First-principles data

Q: What does DFT-HSE06 give for the (100) surface of CaAuBiSe3 (P21/m) (15.1 Å film)?
A: The calculated energy gap is 1.1 eV.

Q: What does PET-OMAD-S (machine-learned potential) give for NbW2CN2 (Amm2)?
A: The bulk modulus is 350 GPa.

Task: estimate the DFT-HSE06 result for the (100) surface of Gd2S3-type Sc2O3 (Pnma) (8.4 Å film).
Answer: calculated energy gap 4.4 eV
Experiment gives bulk Sc2O3 (cubic, Ia-3) a band gap of 6.0 eV.

Q: What does DFT-r2SCAN give for the TiPdP(001) surface (Pnma) (10.9 Å slab)?
A: The E_vac − EF is 3.8 eV.

Q: What does AM05 give for neutral Ag(Ca) in Sr2CaAg2 (P4/mbm) (cell size N_atoms = 30)?
A: The DOS within ~0.4 eV of EF is 0.629 states/eV per atom.

Task: estimate the DFT-r2SCAN result for a (11-20)-oriented film of MoRuGe (thickness ≈ 8 Å, indices referred to the ordered cell).
Answer: DOS within ~0.2 eV of EF 0.826 states/eV per atom

Q: What does HISS give for the (100) surface of Ni4ZnAl (C2/m) (7.6 Å film)?
A: The DOS within ~0.2 eV of EF is 0.514 states/eV per atom.

Q: What does MACE-MPA-0 (machine-learned potential) give for neutral V(Cu) in Zr4NiCu (P4/mcc) (24 atoms per supercell, pure elements as reference)?
A: The E_f is 1.3 eV.

Q: What does MACE-MPA-0+D3(BJ) (machine-learned potential) give for ordered Cd0.75Hg0.25S (Pm)?
A: The formation energy per atom is -0.6 eV atom⁻¹.

Q: What does DFT-HSE06 give for the (110) surface of SrScAgSSe2 (Cmcm) (11.5 Å film)?
A: The calculated energy gap is 2.3 eV.

Task: estimate the DFT-r2SCAN result for As(S) (site 2 of 3) in AlPS3Se (P1) (1-in-18 replacement).
Answer: substitution energy 1.9 eV

Q: What does LDA+U give for ScNaNb2O7 (C2) (remark: doubtful)?
A: The hole effective mass (harmonic mean over directions) is 3.032 m_0.

Q: What does MACE-MPA-0 (machine-learned potential) give for neutral Sc(Pd) in Sc4RhPt2Pd (R-3m) (32 atoms per supercell, pure elements as reference)?
A: The E_f is 2.0 eV.

Task: estimate the HSE12s result for the Ni3Cu2Ga(10-10) surface (P-3m1) (10.3 Å slab).
Answer: E_vac − EF 4.6 eV

Q: What does PBEsol0 give for Cd6S5Se (C222)?
A: The calculated maximum gap around the Fermi energy is 2.578 eV and the calculated gap between the highest occupied and lowest unoccupied levels is 2.578 eV.

Q: What does DFT-r2SCAN give for Pb(Sb) in Sc4CSb2 (I4/mmm) (1-in-10 replacement)?
A: The a is 4.456 Å, the c lattice constant is 14.81 Å, the average distance from the impurity site to the 9 nearest atoms is 3.116 Å and the change in average atomic volume is 0.335 %.

Q: What does AM05 give for Ni(Zn) (site 2 of 2) in ordered Cd0.25Zn0.75O (Pmm2) (1-in-12 replacement)?
A: The net magnetic moment of the simulation cell (spin only) is 2.045 μ_B and the max. atomic spin moment ms is 1.529 μ_B.

Q: What does DFT-r2SCAN give for neutral Co(V) in ZrVCo4 (F-43m) (cell size N_atoms = 24)?
A: The DOS within ~0.4 eV of EF is 0.971 states/eV per atom, the spin polarization around the Fermi energy is -24.01 %, the net magnetic moment of the simulation cell (spin only) is 28.96 μ_B and the max. atomic spin moment ms is 1.829 μ_B.

Q: What does DFT-HSE06 give for the Sc3Pt4In(10-10) surface (R-3m) (6.6 Å slab)?
A: The E_vac − EF is 3.6 eV.

Task: estimate the DD-r2SCANH result for In substituting for Sr (12-fold site) in Ruddlesden–Popper Sr3Ti2O7 (I4/mmm) (1 in 6) (remark: doubtful).
Answer: net magnetic moment of the simulation cell (spin only) 0.500 μ_B and max. atomic spin moment ms 0.247 μ_B

Q: What does DFT-r2SCAN give for the ScSb(11-20) surface (P63/mmc) (10.2 Å slab)?
A: The surface energy σ is 1.1 J m⁻².

Task: estimate the mBEEF result for Sr substituting for Ca in Ca2IrSn8 (P4/mmm) (1 in 8).
Answer: DOS within ~0.4 eV of EF 0.381 states/eV per atom

Q: What does r2SCAN+SOC give for the Ti2NbPd(110) surface (P4/mmm) (9.0 Å slab) (remark: doubtful: it includes the strain energy of another functional's geometry)?
A: The surface energy σ is 2.1 J m⁻².

Q: What does MS2 give for a neutral Mn vacancy (site 2 of 2) in LiMnPO5 (P-1) (32-atom cell, from the pure elements) (remark: doubtful: it includes the strain energy of another functional's geometry)?
A: The E_f is 11.3 eV.